Simulation summary

We ran rev-vdW-DF2 on Cl* + Si2H6* → HCl* + SiH3SiH2* on Si-terminated tetragonal MoSi2(112) and found that its stretched Si-H bond length in the TS geometry (bond breaking) is 1.79 Å, its H-Cl bond length in the transition state (forming bond) is 1.69 Å, its imaginary frequency of the transition state (magnitude, rigid slab) is 792 1/cm, its net QTAIM charge on the adsorbate in the transition state is -0.40 e and its E_ZPE(TS) − E_ZPE(IS) is -0.10 eV. When SiHOC(CH3)(CHC(CH3)(O))* → SiOC(CH3)(CHC(CH3)(O))* + H* on the Si-terminated IrSi(011) surface (b < a < c) is calculated with rev-vdW-DF2, the stretched Si-H bond length in the TS geometry (bond breaking) is 2.05 Å, the imaginary frequency of the transition state (magnitude, rigid slab) is 271 1/cm, the net QTAIM charge on the adsorbate in the transition state is -0.56 e and the E_ZPE(TS) − E_ZPE(IS) is -0.08 eV. When SiH2N(CH3)2_ads → SiHN(CH3)2_ads + H_ads on silicon-terminated NbSi2(10-12) is calculated with rev-vdW-DF2, the stretched Si-H bond length in the TS geometry (bond breaking) is 2.19 Å, the imaginary frequency of the transition state (magnitude, rigid slab) is 706 1/cm, the net QTAIM charge on the adsorbate in the transition state is -0.75 e and the E_ZPE(TS) − E_ZPE(IS) is -0.10 eV. We ran rev-vdW-DF2 on SiH2Cl* → SiHCl* + H* on Cu(111) and found that its stretched Si-H bond length in the TS geometry (bond breaking) is 2.16 Å, its imaginary frequency of the transition state (magnitude, rigid slab) is 550 1/cm, its net QTAIM charge on the adsorbate in the transition state is -0.06 e and its E_ZPE(TS) − E_ZPE(IS) is -0.09 eV.